Calculations on triclinic ordered ZnSn₀.₀₆₂₅Ge₀.₅Si₀.₄₃₇₅N₂ (space group P1) with r2SCANh yield a V/N of 11 Å^3/atom.
Calculations on monoclinic La₈Zn₇C₈Sb (space group Cm) with PBEsol yield a total magnetic moment per atom of 0.0 μ_B/atom.
Calculations on a hexagonal SrPd₃In₂(10-11) slab (space group P6/mmm) with r2SCAN+rVV10 yield a surface energy σ of 1.3 J m-2.
Calculations on a rhombohedral Sc₃TiO₆(11-23) slab (space group R-3) with r2SCAN+rVV10 (remark: may be polar) yield a surface energy σ of 1.6 J m-2.